Calculated properties

CsCl-type ruthenium aluminide, -1% equibiaxial strain in (001)
functional: MACE-MPA-0 (machine-learned potential)
lowest q = 0 optical phonon frequency ν_opt (minus sign if imaginary): 295.6 cm⁻¹

GeSn7 in P-43m
functional: PW91
lowest q = 0 optical phonon frequency ν_opt (minus sign if imaginary): 38.31 cm⁻¹

Ge3Si5 in Cmm2
functional: DFT-PBEsol
lowest q = 0 optical phonon frequency ν_opt (minus sign if imaginary): 83.77 cm⁻¹

Mg2CdZnO4 in P3m1, +2.25% [1-100]/[0001] shear strain
functional: MACE-MPA-0 (machine-learned potential)
lowest q = 0 optical phonon frequency ν_opt (minus sign if imaginary): 52.45 cm⁻¹

Ge3TiO8 in P2/m
functional: DFT-PBEsol
lowest q = 0 optical phonon frequency ν_opt (minus sign if imaginary): 102.6 cm⁻¹
relative permittivity εr (electronic contribution, averaged over directions): 5.189
n_avg (long-wavelength limit, mean over directions): 2.278

aluminum antimonide in Cmcm, +3% uniaxial strain parallel to [010]
functional: DFT-PBE
lowest q = 0 optical phonon frequency ν_opt (minus sign if imaginary): 66.89 cm⁻¹

PbFe2SnO6 in Fm-3m
functional: PET-OMat-S (machine-learned potential)
lowest q = 0 optical phonon frequency ν_opt (minus sign if imaginary): -198.4 cm⁻¹

ScAlN2 in P4/mmm
functional: DFT-PBEsol
lowest q = 0 optical phonon frequency ν_opt (minus sign if imaginary): 183.2 cm⁻¹

hcp nickel in P63/mmc, biaxially strained by -2.4% in the (11-20) plane, cell otherwise fixed
functional: CHGNet 0.3.0 (machine-learned potential)
lowest q = 0 optical phonon frequency ν_opt (minus sign if imaginary): 150.8 cm⁻¹

indium monotelluride in I4/mcm, +1% equibiaxial strain in (001)
functional: DFT-PBEsol
lowest q = 0 optical phonon frequency ν_opt (minus sign if imaginary): -39.95 cm⁻¹

CrSeO6 in P4mm
functional: PET-OMat-S (machine-learned potential)
lowest q = 0 optical phonon frequency ν_opt (minus sign if imaginary): -162.9 cm⁻¹

K3Au3Sb2 in R-3m, [0001] axis strained by +1.5%, remaining dimensions unchanged
functional: DFT-PBE
lowest q = 0 optical phonon frequency ν_opt (minus sign if imaginary): 27.08 cm⁻¹